DFT results

tetragonal La2TiRh4Si3 in #115 | r2SCAN | atomic volume: 18 Å³ per atom